DFT results

## Fr4BiBr (space group C2/c)
r2SCAN+rVV10 results
calculated band gap: 0.00 eV

## ZnPt2TiLa (space group I-4m2, tetragonal)
r²SCAN results
log moment slope with log volume: 2.83
hydrostatic bulk modulus: 123 GPa

## KTlSe2H2 (space group I4/m, tetragonal)
r²SCAN results
mean electron mass: 0.28 electron masses

## Bi4Ba7O (space group C2/m, monoclinic)
r2SCAN+rVV10 results
nearest neighbours (Ba–O): 2.40 Å
nearest neighbours (Ba–Bi): 3.38 Å

## RhCoZrHf (space group F-43m, cubic)
r²SCAN results
energy of formation: -0.58 eV per atom

## Tl2Cu2SeS3 (space group C2)
r²SCAN results
field gradient Vzz (Se): -20.5 ×10²¹ V/m²
field gradient's asymmetry (Se): 0.34

## MnNbVSe4 (space group Cm)
r²SCAN results
bulk modulus: 61 GPa

## SnTiAg2S4 (space group Pmn21, orthorhombic)
r²SCAN results
energy above hull: 68 meV/atom
cohesive energy: 3.87 eV/atom
density: 4.43 g/cm³
formation energy with spin-orbit coupling: -0.675 eV/atom

## LaYTe2 (space group R3m)
HSE06 results
calculated band gap with spin-orbit coupling: 0.00 eV

## SnRh2Sc3 (space group P4/mmm, tetragonal)
r²SCAN results
mean Bader charge (Sc): 1.51 e
mean Bader charge (Rh): -1.72 e
mean Bader charge (Sn): -1.10 e

## ZnAgCu (space group C2/m, monoclinic)
r²SCAN results
interband ε2 (3 eV): 8.5
interband ε2 (5 eV): 3.6

## AuPt3 (space group Pm-3m, cubic)
r²SCAN results
plasma frequency: 6.89 eV
rms Fermi velocity: 5.58 ×10⁵ m/s
resistivity times mean free path: 6.45 ×10⁻¹⁶ Ω m²

## In2Pd4YBa (space group P-6m2, hexagonal)
r²SCAN results
resistivity times mean free path along worst axis: 40.5 ×10⁻¹⁶ Ω m²

## Al2PtRu (space group P4/mmm, tetragonal)
r²SCAN results
elastic constant (C11): 384 GPa
elastic constant (C12): 139 GPa
elastic constant (C13): 150 GPa
elastic constant (C33): 344 GPa
elastic constant (C44): 125 GPa
elastic constant (C66): 149 GPa

## C13H8AgF3N4O3S2 (space group P-1, triclinic)
r2SCAN+rVV10 results
elastic constant (C44): 9.8 GPa
elastic constant (C55): 20.7 GPa
elastic constant (C66): 22.7 GPa
elastic constant (C14): 13.5 GPa
elastic constant (C15): -32.3 GPa
elastic constant (C16): -36.8 GPa

## Si (space group C2/m)
r²SCAN results
mean Bader basin volume (Si): 21.0 Å³

## Au8In2Sb (space group P-1)
r²SCAN results
states at Fermi level with spin-orbit coupling: 0.31 per eV per atom

## C12H11CdCl2N5O3 (space group P-1, triclinic)
r2SCAN+rVV10 results
bulk modulus: 17 GPa

## Pr2BC (space group C2/m, monoclinic)
r2SCAN+rVV10 results
elastic constant (C46): 1.2 GPa

## Ba3SiO5 (space group P-43m)
r²SCAN results
mean Bader basin volume (Ba): 25.3 Å³
mean Bader basin volume (Si): 2.9 Å³
mean Bader basin volume (O): 17.3 Å³

## CaGeSe2 (space group Pmc21, orthorhombic)
r²SCAN results
energy of formation: -1.22 eV per atom

## Au3Ir3La8N (space group R-3m, rhombohedral)
r²SCAN results
electrons per atom (filled shells, Au 5d): 9.6
band centre from the Fermi level (filled shells, Au 5d): -5.05 eV
electrons per atom (filled shells, N 2p): 4.0
band centre from the Fermi level (filled shells, N 2p): -3.15 eV

## Hg3Se2Br2 (space group C2/m, monoclinic)
r2SCAN+rVV10 results
hole mass (along b): 0.73 m_e
hole mass (at 3° from the normal to the bc plane): 0.92 m_e
hole mass (at 3° from c): 6.3 m_e

## NbTiB2 (space group Amm2, orthorhombic)
r²SCAN results
mean Bader charge (Ti): 1.39 e
mean Bader charge (Nb): 0.95 e
mean Bader charge (B): -1.17 e

## K3AsSe4 (space group Pnma, orthorhombic)
r2SCAN+rVV10 results
electrons per atom (filled shells, K 3p): 6.0
band centre from the valence band top (filled shells, K 3p): -13.21 eV
electrons per atom (filled shells, As 4s): 1.5
band centre from the valence band top (filled shells, As 4s): -12.10 eV
electrons per atom (filled shells, As 4p): 2.9
electrons per atom (filled shells, Se 4p): 4.8

## Pt2RhCo5 (space group I4mm, tetragonal)
r²SCAN results
net moment: 1.49 μB per atom

## Mn2ZrF8·6H2O (space group C2/c, monoclinic)
r2SCAN+U+rVV10 results
gap slope with pressure: -94.7 meV/GPa
calculated gap slope with log volume: 4.62 eV
calculated least direct gap slope with log volume: 4.68 eV
log moment slope with log volume: 0.02
hydrostatic bulk modulus: 48.8 GPa

## RbPt2S3 (space group R-3m)
r2SCAN shifted to the HSE06 gap results
refractive index at 589 nm (across c): 3.38
refractive index at 589 nm (along c): 2.52

## Sc6PdAu5 (space group Cmmm)
r²SCAN results
states at Fermi level with spin-orbit coupling: 0.66 per eV per atom

## Ag6InSb (space group P4/mmm)
r²SCAN results
states at Fermi level with spin-orbit coupling: 0.26 per eV per atom

## C6H14O (space group C2/m, monoclinic)
r2SCAN+rVV10 results
distance to the next valence band: 0.15 eV

## AlVO4 (space group C2/m)
r²SCAN results
bulk modulus: 175 GPa